First-principles data

Task: estimate the r2SCAN result for tetragonal K3OBr(100) (P4/mbm) (d_slab = 7.3 Å).
Answer: EA 0.74 eV